| Compound | Symmetry | Functional | Highest magnetic moment on any atom [Bohr magnetons] | Volume magnetization μ0M [T] | Absolute DOS spin polarization at EF [%] | Energy of the lowest non-ferromagnetic order relative to the ferromagnetic state [meV per magnetic atom] |
|---|---|---|---|---|---|---|
| Zn2Ni3ScO8 | R-3m, no. 166 | DFT (r2SCAN) | 0.88 | 0.24 | 100 | 11 |